Simulation summary

MgV2Ir3 (space group P4/mmm) was studied in hybrid DFT (HSE06), where its density of states within about 0.2 eV of the Fermi level equals 0.633 states/eV per atom.
Within HISS, the LiNi2Si (1 1 0) surface (space group Fm-3m) (5.8-Å-thick slab) is found to have a density of states within about 0.2 eV of the Fermi level of 0.321 states/eV per atom.
Within hybrid DFT (HSE06), the GaPt2Zr2 (1 0 0) surface (space group C2/c) (4.4-Å-thick slab) is found to have a density of states within about 0.2 eV of the Fermi level of 0.414 states/eV per atom.
Within hybrid DFT (HSE06), the Ag3In2La (10-10) surface (space group P63/mmc) (8.3-Å-thick slab) (remark: doubtful) is found to have a density of states within about 0.2 eV of the Fermi level of 0.419 states/eV per atom.
Within DFT (r2SCAN), the (10-10) surface of Mg2Ge (space group P-62m) (18.5 Å film) is found to have a density of states within about 0.2 eV of the Fermi level of 0.172 states/eV per atom.
The (100) surface of HfAu4Ga (space group Cmmm) (4.9 Å film) was studied in HSE12s, where its density of states within about 0.2 eV of the Fermi level equals 0.565 states/eV per atom.
Within vdW-DF2, the (11-20) surface of TaV3Ga2C2 (space group P3m1) (7.4 Å film) is found to have a density of states within about 0.2 eV of the Fermi level of 0.754 states/eV per atom.
Within DFT (PBEsol), the AuGa (11-20) surface (space group P63/mmc) (9.6-Å-thick slab) is found to have a density of states within about 0.2 eV of the Fermi level of 0.416 states/eV per atom.
Within DFT (r2SCAN), the (010) surface of FrCuAs (space group C2/m) (8.3 Å film) is found to have a density of states within about 0.2 eV of the Fermi level of 0.950 states/eV per atom.
the In3Se (10-10) surface (space group R-3m) (4.5-Å-thick slab) was studied in DFT-LDA, where its density of states within about 0.2 eV of the Fermi level equals 0.285 states/eV per atom.
the HfMg3Ni4 (1 1 0) surface (space group P4/mmm) (6.5-Å-thick slab) was studied in hybrid DFT (HSE06) (remark: doubtful), where its density of states within about 0.2 eV of the Fermi level equals 0.304 states/eV per atom.
AgBPt2 (space group R3m) was studied in DFT (PBEsol), where its density of states within about 0.2 eV of the Fermi level equals 0.251 states/eV per atom, its mean Fermi velocity equals 6.951 10⁵ m/s, its elastic constant C11 equals 152.6 GPa, its elastic constant C12 equals 155.6 GPa, its elastic constant C13 equals 177.1 GPa and its elastic constant C33 equals 245.4 GPa.
A (100) thin film of Au2InNi (film thickness ca. 8 Å, Miller indices {110} referred to the underlying tetragonal lattice) was studied in DFT (PBEsol) (remark: doubtful), where its density of states within about 0.2 eV of the Fermi level equals 0.558 states/eV per atom.
Within optB88-vdW, a two-dimensional (2D) nanosheet of La2SSeTe4 (space group Amm2) (2 ML) is found to have a density of states within about 0.2 eV of the Fermi level of 0.179 states/eV per atom.
Within hybrid DFT (HSE06), the CN2Nb2Ti (1 1 0) surface (space group I4/mmm) (6.5-Å-thick slab) is found to have a density of states within about 0.2 eV of the Fermi level of 0.276 states/eV per atom.
The (110) surface of In2PAs (space group P4/mmm) (5.6 Å film) was studied in hybrid DFT (HSE06) (remark: doubtful), where its density of states within about 0.2 eV of the Fermi level equals 0.424 states/eV per atom.
A (10-10) thin film of Sb2SnTi6 (≈12-Å-thick layer with the outermost Ti substituted by Hf, indices in the ordered crystal's lattice basis) was studied in DFT (r2SCAN) (remark: doubtful: the cells may be in different spin or electronic states, so their differences needn't come from the stated change), where its density of states within about 0.2 eV of the Fermi level equals 0.657 states/eV per atom.
Within hybrid DFT (HSE06), a (100) thin film of Pd4Si4Sr (≈8-Å-thick layer with the outermost Pd substituted by Ni, indices in the ordered crystal's lattice basis) is found to have a density of states within about 0.2 eV of the Fermi level of 0.171 states/eV per atom.
the Au3InSb2 (1 0 0) surface (space group I4/mmm) (4.0-Å-thick slab) was studied in hybrid DFT (HSE06) (remark: doubtful), where its density of states within about 0.2 eV of the Fermi level equals 0.384 states/eV per atom.
The (101) surface of Ir3Si (space group I4/mcm) (8.7 Å film) was studied in mBEEF, where its density of states within about 0.2 eV of the Fermi level equals 0.757 states/eV per atom.
the Si6VW2 (0 0 1) surface (space group C222) (19.3-Å-thick slab) was studied in r2SCAN+SOC, where its density of states within about 0.2 eV of the Fermi level equals 0.353 states/eV per atom.
Within DFT (r2SCAN), AlCoIrMg (space group F-43m) is found to have a density of states within about 0.2 eV of the Fermi level of 0.356 states/eV per atom and a mean Fermi velocity of 6.913 10⁵ m/s.
the MoO8VW2 (0 1 0) surface (space group Cmm2) (10.2-Å-thick slab) was studied in DFT-LDA, where its density of states within about 0.2 eV of the Fermi level equals 0.476 states/eV per atom, its spin polarisation near the Fermi level equals 6.45 % and its largest spin moment on one atom equals 1.090 μB.
Within DFT-LDA, the Co7Rh3 (1 1 0) surface (space group Amm2) (7.8-Å-thick slab) is found to have a density of states within about 0.2 eV of the Fermi level of 1.340 states/eV per atom, a spin polarisation near the Fermi level of -38.21 % and a largest spin moment on one atom of 1.958 μB.
Within r2SCAN+SOC, the SnZr2 (0 0 1) surface (space group Pnma) (18.2-Å-thick slab) is found to have a density of states within about 0.2 eV of the Fermi level of 0.859 states/eV per atom.
the Al2CaZn2 (1 0 0) surface (space group I4/mmm) (8.2-Å-thick slab) was studied in DFT (r2SCAN) (remark: doubtful), where its density of states within about 0.2 eV of the Fermi level equals 0.425 states/eV per atom.
Within DFT (r2SCAN), the In2IrSr (0 0 1) surface (space group Cmcm) (8.0-Å-thick slab) is found to have a density of states within about 0.2 eV of the Fermi level of 0.483 states/eV per atom.
the RuTa2 (0 0 1) surface (space group I4/mmm) (19.3-Å-thick slab) was studied in WC, where its density of states within about 0.2 eV of the Fermi level equals 1.107 states/eV per atom.
Within hybrid DFT (HSE06), the CoCu2Pt3 (1 1 0) surface (space group Pmm2) (4.3-Å-thick slab) is found to have a density of states within about 0.2 eV of the Fermi level of 0.327 states/eV per atom and a largest spin moment on one atom of 2.463 μB.
TmH3 (space group P63/mmc) was studied in DFT (r2SCAN), where its density of states within about 0.2 eV of the Fermi level equals 0.552 states/eV per atom, its spin polarisation near the Fermi level equals -93.94 % and its largest spin moment on one atom equals 1.819 μB.
The (110) surface of Sc4RhPd3 (space group P4/mmm) (4.5 Å film) was studied in DFT (r2SCAN), where its density of states within about 0.2 eV of the Fermi level equals 0.722 states/eV per atom.
The (100) surface of Au3Ag (space group I4/mmm) (6.1 Å film) was studied in r2SCAN+SOC, where its density of states within about 0.2 eV of the Fermi level equals 0.260 states/eV per atom.